Simulation summary

Compound	Space group	Functional	G [GPa]	E-modulus [GPa]
GaTi15O32	Pm, no. 6	r²SCAN+U	60	164
LiGeSeS	P21/c, no. 14	r²SCAN+D4	15	37
Pd9Zn3B	P-3m1, no. 164	DFT (r2SCAN)	35	98
dicalcium aluminate	Pmna, no. 53	DFT (r2SCAN)	89	223
Tl2Sr3Mn4O12	C2/m, no. 12	DFT (r2SCAN)	27	72
Rh2InAl	P4/mmm	r²SCAN+rVV10	86	226
Cs4SnS4	P-43n, no. 218	r²SCAN+rVV10	6	16
LiPt2Be	Fm-3m	DFT (PBEsol)	96	245
NaSr3CdAsS3	R3m, no. 160	DFT (r2SCAN)	31	77
LiGdGe30Te24Se8	P1, no. 1	r²SCAN+rVV10	26	63
LaCuS2	P21/c	DFT (r2SCAN)	39	99
hafnium tungstate	P-3m1, no. 164	r²SCAN+U	11	31
Sc3CSe2	P-3m1	DFT (r2SCAN)	72	176
defect chalcopyrite manganese gallium selenide	-	r²SCAN+rVV10	22	56
Ba2ZnTeO6	Fm-3m	r²SCAN+rVV10	65	169
lithium gallium telluride	Pna21, no. 33	DFT (r2SCAN)	14	37
GdSc22AlTe12S24	Pm	r²SCAN+rVV10	33	82
silver niobium oxide	C2/m, no. 12	DFT (r2SCAN)	22	59
RbY3HfZrO9	P21/m	DFT (PBEsol)	66	168
LiMg6Ni	I4/mmm, no. 139	DFT (r2SCAN)	32	78
BaHgSe2	Cmc21, no. 36	r²SCAN+rVV10	16	42
CaGa2O4	Pna21	DFT (r2SCAN)	41	107
Mg2Sn5Te8	P-3m1	DFT (r2SCAN)	10	26
BiFeS3	Pcca, no. 54	r²SCAN+rVV10	17	44